Computed values

HSE06 run on C at the Si site near the SiO₂/polar 4H-SiC interfaces, model no. 3, SiO₂ on Si-face 4H-SiC(0001), interface 1, 3.2 Å deep in the 4H-SiC, site with 4 C neighbours (remark: one site in one model; this method missed its lab check; includes rebonding) finished: vertical -1 → 0 trap level referenced to the VBM of 4H-SiC = 2.03 eV, energy gained by relaxing the defect in charge state 0 from the geometry of charge state -1 = 0.91 eV, mass-weighted structural difference between the equilibrium geometries in charge states 0 and -1 = 6.9 amu^½ Å